Within r2SCAN meta-GGA, the (102) surface of tetragonal Fe2Pd (space group I4/mmm, No. 139) is found to have a WF of 4.37 eV.

The (21-30) surface of Fe2Ni (space group P-3m1) was studied in r2SCAN meta-GGA, where its WF equals 4.46 eV.

The (11-20) surface of hexagonal ReSi2W (space group P-6m2, No. 187) was studied in r2SCAN meta-GGA, where its WF equals 4.59 eV.

The (11-2) surface of monoclinic Ni3Pt7 (space group C2/m, No. 12) was studied in r2SCAN meta-GGA, where its WF equals 5.26 eV.